With TASK, we obtain for an O vacancy with added NH near the interface of monoclinic HfO2(001) on amorphous SiO2 (0.7 Å into the monoclinic HfO2 from interface 1) (remark: one site in one model; shallow levels aren't counted; the passivant doesn't stay bonded at the defect; the defect moves or rebonds away from this site; includes a wider rearrangement of the stack) a stable charge with the Fermi level at the VBM of monoclinic HfO2 of 5 e and a stable charge with the Fermi level at the CBM of monoclinic HfO2 of -2 e.
Calculations on atomic N adsorbed on Ru(0001) precovered with 1.9 chd per nm² (1.59 nm² cell, chd: 1,3-cyclohexadiene) with optB88-vdW//rev-vdW-DF2 (remark: the same calculation in rev-vdW-DF2 missed its lab check on clean surfaces) yield a formation energy (against NH3(g) and H2(g)) of -0.34 eV.
With HSE06 on r²SCAN+rVV10 geometries, we obtain for a Pca2_1 ZrO2 (010) slab in vacuum (6 cation layers) (c-axis polarization, 2 HF added to each side of the slab, in-plane cell area 27 Å²) (remark: not checked against measurements; sensitive to the arrangement of H; the k-mesh can miss a band edge) an electron affinity (from the bulk band edge, mean of both faces) of 3.26 eV.
With r²SCAN molecular dynamics, we obtain for the recoil ejection of O from the surface of rearranged form of fluorinated β-Ga2O3(010), with terminal F and bridging F (cell 1.37 nm², 0 K, O lying 1.75 Å below the highest atom (3 O-Ga bonds to the surface) recoiling with 10.05 eV at 25° from the outward normal, azimuth random and open, single trajectory) a gain in potential energy (at 5.84 fs) of 1.52 eV, a gain in potential energy (at 11.61 fs) of 4.48 eV, a gain in potential energy (at 19.47 fs) of 7.00 eV, a gain in potential energy (at 30.79 fs) of 7.80 eV, a gain in potential energy (at 42.23 fs) of 8.35 eV and a gain in potential energy (at 58.51 fs) of 8.65 eV.
With r²SCAN molecular dynamics, we obtain for the recoil ejection of H from the surface of hydrogen-terminated Si0.5Ge0.5 (100)-(2×1) with singly capped dimer atoms, modified by adding 4.9 × 10¹⁴ cm⁻² of HCl (outward normal impulse on the hydrogen atom, bound to 1 surface germanium atom and recessed 1.98 Å from the highest atom, recoil energy 3.443 eV, one trajectory in a 1.22 nm² cell at 0 K) a magnetic moment within the H's atomic spheres (at 2.22 fs) of 0.00 μB, a magnetic moment within the H's atomic spheres (at 5.2 fs) of 0.00 μB, a magnetic moment within the H's atomic spheres (at 9.7 fs) of 0.33 μB, a magnetic moment within the H's atomic spheres (at 15.96 fs) of 0.37 μB, a magnetic moment within the H's atomic spheres (at 25.19 fs) of 0.38 μB and a magnetic moment within the H's atomic spheres (at 33.93 fs) of 0.38 μB.
With r²SCAN, we obtain for a freestanding 3.16 nm (010) film of HfSi2 (hafnium disilicide) (Cmcm) (21-atomic-layer slab, both surfaces Si-terminated, unrelaxed spacing of 2.10 Å to the subsurface Hf layer, T = 300 K, transport along [001]) (remark: not checked against measurements) a ballistic conductance per width of 16.4 G₀/nm, a ballistic conductance per cross-sectional area of 0.403 ×10¹⁵ S/m², a ratio to the bulk's ballistic conductance per area of 0.966 and a ratio to the bulk's conductivity (at the same constant relaxation time) of 0.903.
With r²SCAN ΔSCF on r²SCAN+rVV10 geometries, we obtain for a Zr atom (in C13H17O4Zr; bonded to O and 6 C, and to O of the surface) of the adsorbed product of the step O-Zr(MeCp)2(OMe)* + O3 → O-Zr(MeCp)(OMe)(MeCpO3)* (earlier: Zr(MeCp)2Me(OMe) binds at O-H and loses Me as CH4) on OH-terminated α-cristobalite SiO2(101) bearing 4.9 single Si–OH groups per square nanometer (at a coverage of 0.61/nm²) (remark: its lab check passed, but had no case like this; its calibration, in a metal, may not carry over; the product may have lower forms; less sure for a transition metal in a compound) a core-level Zr 3d5/2 binding energy (from the vacuum level of the adsorbate-free surface, calibrated to one measured line) of 187.17 eV.
Calculations on interstitial C in alpha-Al2O3 (R-3c) (charge -2) with PBEsol yield an on-site force constant of C (softest direction) of 18.7 eV/Å², an on-site force constant of C (intermediate direction) of 28.2 eV/Å² and an on-site force constant of C (stiffest direction) of 34.1 eV/Å².
With HISS, we obtain for a Ga dangling bond with three N back-bonds plus an added H atom near the interface between Si3N4 and GaN(1-100) (in the GaN, 0.6 Å away from interface 1) (remark: one site in one model; shallow levels aren't counted; a lower structure may be missing; the carrier is trapped on other atoms nearby) a stable charge with the Fermi level at the VBM of GaN of 1 e and a stable charge with the Fermi level at the CBM of GaN of 0.00 e.
Calculations on gaseous SiF3OCH2CH3 with ωB97X-D3(BJ) yield a dipole moment of 2.76 D.
With r²SCAN+rVV10//rev-vdW-DF2, we obtain for Rh(hfac)(CO)2* → Rh(CF3C(O)CC(CF3)O)(CO)2* + H* on Rh(211) with 5.6 Al atoms nm⁻² preadsorbed (1.78 nm² cell, hfac: hexafluoroacetylacetonate) (remark: the same calculation in rev-vdW-DF2 missed its lab check on clean surfaces' barriers; it may split as it lands; the barrier may be too low, as DFT didn't follow the whole path; the slab's lower magnetic state isn't used) an activation barrier from the adsorbed reactant of 2.16 eV.
With HISS, we obtain for the point defect As(O) in ZnO (zinc oxide) (total spin moment of 0 μB in the +5 charge state and 1 μB in the +4 charge state, with a metastable structure in the +5 charge state) (remark: it has rearranged away from the named sites; one charge is never the lowest (negative U); the same atoms are lower as another defect; an unsure charge correction; such values missed their lab check) a relaxation energy (charge +5, from the geometry of charge +4) of 2.53 eV.